DFT results

barium difluoride (BaF2) (Fm-3m, #225), fluorite lattice, pulled along [110], free to deform laterally and in shear
functional: r²SCAN
remark: past the first instability in r2SCAN; on a coarse k-mesh that may miss the band edges
E_g at the highest stress reached with r2SCAN: 6.49 eV

lithium fluoride (LiF) (Fm-3m, #225), [100] tensile deformation with full transverse and shear relaxation
functional: HSE06 on r2SCAN geometries
remark: past the first instability in r2SCAN; on a coarse k-mesh that may miss the band edges
E_g at the highest stress reached with r2SCAN: 10.54 eV